Formula	Space group	Functional	Atomic volume [Å3/atom]
rhombohedral GaSbTe	R-3m	r2SCAN+D4	32.5